Calculated properties

Formula  Symmetry  Case  Method  Remark  Result
hydrogen-terminated silicon (100)-(2×1) with one hydrogen atom at each end of every dimer  -  band of the rock of CH3 bonded to N (mixed with the rock of CH3 bonded to C; the higher in wavenumber of 2 such; 2 modes per cell) at the reacting site after the step Si-H* + Hf(NEtMe)4 → Si-Hf(NEtMe)3* + HNEtMe, slab model with a cell area of 1.2 nm²  DFT (PBEsol)  the product may have lower forms  harmonic wavenumber (intensity-weighted mean) 1206 cm-1
α-cristobalite SiO2(101) with a single-silanol density of 4.9 nm⁻²  -  band of the symmetric Si-H stretch of SiH2 bonded to I and O (one mode per cell) at the reacting site after the step O-H* + SiH2I2 → O-SiH2I* + HI, slab model with a cell area of 1.6 nm²  DFT (PBEsol)  such values missed their lab check in r2SCAN+rVV10; the product may have lower forms  harmonic wavenumber 2186 cm-1
m-hafnium oxide  -  complex formed by a Sc atom occupying a Hf lattice site and a C atom occupying an O lattice site (Sc_{Hf}–C_{O}), charge +3, at a 3-fold site of O, C1 symmetry, local vibrational mode: the highest of 3, mainly a stretch of O-C  RPBE at r2SCAN's lattice  its lab check passed, but had no case like this  harmonic wavenumber 1225 cm-1
(0001) surface of β-Si3N4 bearing 6.0 NH2 and 6.0 NH per square nanometer  -  gain peak (mostly the N-H stretch of hydrogen-bonded NH2 bonded to two Si; the lower in wavenumber of 2 such) in the infrared difference spectrum (after less before, reacting groups only, field normal to the surface, 20 cm-1 line width) of the step N-MoF5* + N2H4 → N-MoF4(NHNH2)* + HF (earlier: MoF6 binds at N-H and loses F as HF; one surface proton had also moved), slab model with a cell area of 1.5 nm²  r2SCAN+rVV10  such values missed their lab check in r2SCAN+rVV10; the product may have lower forms  harmonic wavenumber 3103 cm-1
α-Al2O3  R-3c  C on Al's site next to interstitial O, charge +2, C1 symmetry, local vibrational mode: the 2nd highest of 5  r2SCAN meta-GGA  its lab check passed, but had no case like this  harmonic wavenumber 1101 cm-1; harmonic wavenumber (¹³C in place of ¹²C at the defect's C) 1071 cm-1; harmonic wavenumber (¹⁸O in place of ¹⁶O at the defect's O) 1099 cm-1; harmonic wavenumber (¹⁸O in place of ¹⁶O at an O 1.37 Å from the defect's C) 1094 cm-1